When the reaction Ru(dmbd)(CO)2* + H2 → RuH(CO)2(dmbd·H)* on noncrystalline HfO2 having OH at an areal density of 6.7 per nm², plus the surface species produced by Ru(dmbd)(CO)3 → Ru(dmbd)(CO)2* + CO (1.19 nm² supercell, gas pressure 10 Pa) is calculated with transition-state theory on r2SCAN+rVV10 (remark: not checked against measurements; one patch of a glass that a learned potential made; the precursor's own reaction is doubtful), the base-10 logarithm of the Arrhenius A factor for reaction from the adsorbed precursor state in s⁻¹ at 250 °C is 11.1 and the log10 k_fwd (k_fwd in s⁻¹, adsorbed reactant) at 250 °C is -3.8. We ran transition-state theory on r2SCAN+rVV10 on H2 adsorbed on amorphous SiO2 with 4.1 OH per nm², carrying the product of O-H* + WCl5 → O-WCl4* + HCl (1.45 nm² cell, gas at 10 Pa) (remark: not checked against measurements; one patch of a glass that a learned potential made; the precursor's own reaction is doubtful; the slab has a lower form) and found that its log10 of the equilibrium fractional coverage of the molecular (non-dissociated) precursor state at 250 °C, ignoring its reactions is -7.5. When the reaction MoCl5 → MoCl4* + Cl* on 0.50 ML O/Mo(110) in the (2×1) phase (3-fold hollow sites) (1.12 nm² of surface per supercell) is calculated with r2SCAN+rVV10 (remark: not checked against measurements), the reaction energy from the separated reactants to the adsorbed products is -4.37 eV. When the reaction O-H* + Zr(NMe2)4 → O-Zr(NMe2)3* + HNMe2 (Zr(NMe2)4 = tetrakis(dimethylamido)zirconium) at a full inhibitor layer of butanethiol (bound by BuSH + OH* → C4H9S* + H2O; 3.0 per nm²), less one molecule per cell, on hydroxylated monoclinic ZrO2(-111) with 4.5 bridging OH nm⁻² (1.33 nm² of surface per supercell) is calculated with HSE06-D3(BJ)//r2SCAN+rVV10 (remark: not checked against measurements; an unconfirmed saddle; other bonds change too), the transition-state energy referenced to the reactants at infinite separation is -1.29 eV, the activation energy from the adsorbed state is 0.41 eV and the ΔETS, inhibited minus uninhibited surface, each at its best site is 1.51 eV.